Simulation summary

PBEsol ΔSCF on r2SCAN+rVV10 geometries gives a surface Ru atom (bonded to 3 H and 9 Ru, and to Hf of the adsorbate; level with the adsorbate-free surface's top heavy atom) beside reacted Hf(OEt)4 (turned into C8H21HfO4 (with H from the slab, on Ru)) on Ru(0001) fully covered with fcc-site H (surface coverage 0.63 nm⁻²) (remark: its lab check passed, but had no case like this; other products may be lower) a Ru 3d5/2 core-level binding energy relative to E_F (calibrated against one experimental peak) of 279.75 eV and a binding energy offset of the ruthenium 3d5/2 photoemission peak from the substrate's own peak of -0.25 eV. HSE06 ΔSCF on r2SCAN+rVV10 geometries gives a Ru atom (bonded to 10 C) of intact adsorbed Ru(EtCp)2 on bare Cu2O(111) (coverage 0.81 per nm²) (remark: its lab check passed, but had no case like this; another termination may be more stable; the surface is metastable, as it has a lower form; its calibration, in a metal, may not carry over; less sure, as electrons probably drifted into a level that the hole pulls down; less sure for a transition metal in a compound) a BE(Ru 3d5/2) relative to E_vac of the surface prior to adsorption (single-line experimental calibration) of 285.72 eV. PBEsol ΔSCF on r2SCAN+rVV10 geometries predicts that a Ru atom (in O3Ru; bonded to 3 O, and to In of the surface) of reacted RuO4 (split into O3Ru (on In and P) and O (on In and P)) on bare InP(110) (coverage 0.68 per nm²) (remark: its lab check passed, but had no case like this; its calibration, in a metal, may not carry over; other products may be lower; less sure, as electrons probably drifted into a level that the hole pulls down; less sure for a transition metal in a compound) has a BE(Ru 3d5/2) relative to E_vac of the surface prior to adsorption (single-line experimental calibration) of 285.77 eV. r2SCAN ΔSCF on r2SCAN+rVV10 geometries gives a Ru atom (in a molecule with no bond to the surface; bonded to 10 C) of intact adsorbed Ru(EtCp)2 on (0001) surface of β-Si₃N₄ with NH₂ and NH coverages of 6.0 and 6.0 nm⁻² (surface coverage 0.67 nm⁻²) (remark: its lab check passed, but had no case like this; its calibration, in a metal, may not carry over; less sure for a transition metal in a compound) a BE(Ru 3d5/2) relative to E_vac of the surface prior to adsorption (single-line experimental calibration) of 284.71 eV. PBEsol ΔSCF on r2SCAN+rVV10 geometries gives a Ru atom (bonded to 7 C, and to Ta of the surface) of intact adsorbed Ru(EtCp)2 on bare cubic TaN(100), distorted (coverage 0.65 per nm²) (remark: its lab check passed, but had no case like this; the thin slab distorts; the surface is metastable, as it has a lower form; a lower magnetic state wasn't used; partly dissociated, with a bond stretched by over 18%; the slab is probably too thin, so it may be 0.4 eV off; its calibration, in a metal, may not carry over; a bond of the surface opens; less sure for a transition metal in a compound) a Ru 3d5/2 core-level binding energy relative to E_F (calibrated against one experimental peak) of 279.44 eV. PBEsol ΔSCF on r2SCAN+rVV10 geometries predicts that a Ru atom (bonded to 10 C) of intact adsorbed Ru(EtCp)2 on amorphous HfO2 with 6.7 F per nm² (coverage 0.84 per nm²) (remark: its lab check passed, but had no case like this; one small patch, and a learned potential made the glass; the surface is metastable, as it has a lower form; its calibration, in a metal, may not carry over; less sure for a transition metal in a compound) has a BE(Ru 3d5/2) relative to E_vac of the surface prior to adsorption (single-line experimental calibration) of 285.56 eV. HSE06 ΔSCF on r2SCAN+rVV10 geometries gives a Ru atom (bonded to 3 O of the surface) of the adsorbed product of the step O-H* + O-Ru(EtCp)* → (O)2Ru* + EtCpH (earlier: Ru(EtCp)(dmpd) binds at O-H and loses dmpd as Hdmpd; dmpd = 2,4-dimethylpentadienyl) on amorphous SiO₂ bearing 4.1 OH groups per square nanometer (surface coverage 0.69 nm⁻²) (remark: its lab check passed, but had no case like this; one small patch, and a learned potential made the glass; the surface is metastable, as it has a lower form; its calibration, in a metal, may not carry over; the product may have lower forms; less sure, as electrons probably drifted into a level that the hole pulls down; about the mean of a spin-split line; functionals disagree widely; less sure for a transition metal in a compound) a BE(Ru 3d5/2) relative to E_vac of the surface prior to adsorption (single-line experimental calibration) of 289.21 eV. r2SCAN ΔSCF on r2SCAN+rVV10 geometries gives a Ru atom (bonded to 7 C, and to 3 Pd of the surface) of intact adsorbed Ru(EtCp)2 on bare Pd(111) (coverage 0.95 per nm²) (remark: its lab check passed, but had no case like this; partly dissociated, with a bond stretched by over 18%; its calibration, in a metal, may not carry over; less sure for a transition metal in a compound) a Ru 3d5/2 core-level binding energy relative to E_F (calibrated against one experimental peak) of 279.80 eV.